Within transition-state theory on rev-vdW-DF2//r2SCAN+rVV10, Mo(CO)6 adsorbed on dried amorphous SiO2, with strained, exposed Si and 1.4 free OH per nm² (1.45 nm² cell) (remark: not checked against measurements; one patch of a glass that a learned potential made; the slab has a lower form) is found to have a log10 of the rate constant of molecular desorption in s⁻¹ (150 °C) of 12.3. the dissociative (e,2e) reaction of gas-phase XeF yielding Xe⁺ and atomic F was studied in ωB97M-V//ωB97X-D3(BJ) (remark: not checked against measurements), where its thermochemical threshold energy at 0 K equals 12.21 eV. Within RPBE at r2SCAN's lattice, the Hᵢ–Hᵢ complex in monoclinic hafnium(IV) oxide (charge 0, C1 symmetry, local vibrational mode: the 3rd highest of 4, a rattling of H2 mixed with its rotation, which is far from harmonic) is found to have a harmonic wavenumber of 1075 cm-1. the reaction Mo(EtCp)2* + O* → Mo(EtCp)* + cyclo[C(CH2CH3)(O)CHCHCHCH]* on Mo(110) was studied in optB88-vdW//rev-vdW-DF2 (remark: this method puts whole depositions too far uphill), where its reaction energy (each species adsorbed separately) equals 1.64 eV. The Taᵢ defect in 4H-carborundum (net spin 1 μB at charge +2 and 0 μB at charge +1) was studied in HSE (remark: other motions may carry the capture; such barriers missed their lab check, and real ones can be far lower), where its Marcus capture barrier (electron capture at charge +2) equals 1.00 eV. the second intermediate in the aqueous cleavage of the Si-N bond of SiCl(OH)2-NHSiH3 (a cluster model of nitride with leftover Cl) by water (helped by H3PO4) (3 further explicit waters, etchant at 1 mol/L, associative path; at this point: adduct) was studied in B3LYP-D4/C-PCM, where its Si-N distance (bond to the leaving group) equals 1.908 Å. Within r2SCAN-D4//ωB97X-D3(BJ), gaseous GeCl2(NCMe) (name: (acetonitrile)dichlorogermanium) (remark: not checked against measurements) is found to have a vertical ionization energy of 9.02 eV, an adiabatic ionization energy of 8.20 eV, an adiabatic electron affinity (the anion is in loosely held pieces) of 1.58 eV and an anion vertical detachment energy (the anion is in loosely held pieces) of 2.23 eV. Within CCSD(T)//ωB97X-D3(BJ), the gas-phase reaction NH3 + cyclo[NHSiH2NHSiH2] → NH2SiH2NHSiH2NH2 (second reactant: a molecular model of a silazane ring of two Si; surface modeled: silicon nitride) (remark: not checked against measurements; a structure keeps a stray imaginary mode) is found to have a reaction enthalpy at 298 K of -87.1 kJ/mol. Within ωB97M-V//ωB97X-D3(BJ), the gas-phase dissociative electron attachment e⁻ + ZnMeI → ZnMe + I⁻ (remark: not checked against measurements) is found to have a thermochemical threshold energy at 0 K of 0.50 eV. Within a mean-field microkinetic model on optB88-vdW//rev-vdW-DF2 (worse than guessing on published processes), thermal ALD of Rh on Rh(111) from [RhCl(CO)2]2, then HCOOH (doses: 10 Pa for 2 s then 100 Pa for 10 s, with 5 s purges) (remark: this model missed its lab check; the model has no sink for the precursor's carbon, so any that stays limits growth; no growth of Rh; that may be false, as this functional puts deposition too far uphill) is found to have a net Rh growth per cycle (100 °C) of 0.00 atoms/nm². Within r2SCAN+rVV10, P42/nmc HfO₂ containing 1.56% uncompensated V_O per O site (clamped to the polar phase's (001) plane at 0% biaxial strain, in its own lowest orientation, Hf32O63 cell) is found to have a mean Born effective charge of Hf of 5.22 e and a mean Born effective charge of O of -2.65 e. gaseous Ni(NH2)2 (name: diamidonickel) was studied in B2GP-PLYP-D3(BJ)//ωB97X-D3(BJ) (remark: the singlet is spin-contaminated, so the true gap may differ much), where its electronic energy of the singlet relative to the triplet equals 0.43 eV. A full inhibitor layer of dichlorodimethylsilane (bound by SiMe2Cl2 + H* → SiC2H6Cl* + HCl) on amorphous Al₂O₃ surface bearing 7.2 OH groups per nm² (1.11 nm² cell, 3.6 molecules per nm²) was studied in r2SCAN+rVV10 (remark: this method missed its lab check on layers' densities and losses; one patch of a glass that a learned potential made; the slab has a lower form), where its mean reaction energy per molecule equals -0.44 eV and its reaction energy of putting back the most weakly held molecule equals 0.04 eV. gaseous GaMe2(NMe2)⁺ (doublet, cation of: (dimethylamido)dimethylgallium) was studied in ωB97X-D3(BJ), where its Ga-C distance (center to ligand) equals 1.931 Å, its Ga-N distance equals 2.050 Å, its C-Ga-C angle equals 144 degrees and its C-Ga-N angle equals 108 degrees. Within r²SCAN, an O atom (bonded to 1 In, 1 Ga and 1 Zn; 2.65 Å from the defect) at an O vacancy holding two H (charge +2; as one H on metal and a hydroxyl; the missing O was bonded to 1 In, 1 Ga and 2 Zn; nearest metals Ga at 1.9 Å, Zn at 2.1 Å, Zn at 2.5 Å, In at 2.6 Å and Ga at 3.5 Å) in InGaZnO₄ quenched into the amorphous state at 3 K ps⁻¹ (remark: not checked against measurements; a learned potential made the glass; includes a lasting rearrangement of the glass; without the cell's charged background, about 0.2 eV higher per unit of positive charge; with the core hole its sign may differ) is found to have an initial-state O 1s binding-energy shift (relative to its element's mean in the defect-free film) of 0.17 eV and an initial-state O 1s binding-energy shift (relative to the same atom without the defect) of 0.40 eV. Within harmonic transition-state theory on r2SCAN+rVV10//rev-vdW-DF2, SiCl₂N(C(CH₃)(NCH₃))(CH₃)* → Me-amd* + SiCl₂* on Si-terminated IrSi(011) (b < a < c) (Me-amd: N,N'-dimethylacetamidinate) (remark: the same calculation in rev-vdW-DF2 missed its lab check on barriers) is found to have a log10 of the forward rate constant in s⁻¹ (200 °C) of 6.8, a log10 of the forward rate constant in s⁻¹ (300 °C) of 7.6, a log10 of the forward rate constant in s⁻¹ (400 °C) of 8.2 and a log10 of the backward rate constant in s⁻¹ (300 °C, per site at unit coverages) of 5.0.